Simulation summary

At the r²SCAN level, the Co_i defect in scandium tantalum nitride (Sc5TaN6) (C2/m) shows a binding energy of one added Co atom of -6.07 eV, a volume that one added Co atom takes up of 15.3 Å³ and a change of the cell's net moment with one Co atom added of 0.00 μB.
At the r²SCAN+rVV10 level, the Co_i defect in ordered Mg0.25Cd0.25Zn0.5Se (I-42m) (remark: may include the filling of a band) shows a binding energy of one added Co atom of -3.05 eV.
According to r²SCAN+rVV10, the Co_i defect in AgIn3P2Te2 (P-4m2) (remark: with one In atom pushed out of its site, may include the filling of a band, with the framework broken) has a binding energy of one added Co atom of -1.79 eV.
At the r²SCAN level, the Co_i defect in zirconium titanium gallium carbide (Zr2Ti2GaC3) (P63/mmc) shows a binding energy of one added Co atom of -0.47 eV, a volume that one added Co atom takes up of 6.2 Å³ and a change of the cell's net moment with one Co atom added of 1.75 μB.
At the r²SCAN+rVV10 level, the Co_i defect in ordered CdSe0.25S0.75 (Pmn21) (remark: may include the filling of a band) shows a binding energy of one added Co atom of -2.71 eV.
According to r²SCAN, the Co_i defect in lanthanum zinc oxide (La2ZnO4) (Pnma) (remark: with the framework broken) has a binding energy of one added Co atom of -2.13 eV.
At the r²SCAN level, interstitial Co in YTa3N6 (P21/m) (remark: may include the filling of a band) shows a binding energy of one added Co atom of -1.01 eV.